First-principles data

Compound; Space group; System; Theory; Remark; Result
CaF2; Fm-3m; interstitial Zn; r2SCAN with HSE06 band edges; a lower state may be missing; "zero phonon line (hole capture at charge 0) 5.91 eV; relaxation energy (hole capture at charge 0) 1.82 eV; mean phonon energy (hole capture at charge 0) 51 meV; lower bound on the Huang Rhys factor (hole capture at charge 0) 35.9; classical barrier to nonradiative capture (hole capture at charge 0) 2.29 eV; emission width at 300 K (hole capture at charge 0) 0.82 eV"
zinc-blende AlP; -; Sb_{Al} center; HSE; -; "zero phonon line (hole capture at charge +1) 1.27 eV; relaxation energy (hole capture at charge +1) 0.34 eV; mean phonon energy (hole capture at charge +1) 41 meV; lower bound on the Huang Rhys factor (hole capture at charge +1) 8.3; classical barrier to nonradiative capture (hole capture at charge +1) 0.63 eV; emission peak if radiative (hole capture at charge +1) 0.93 eV"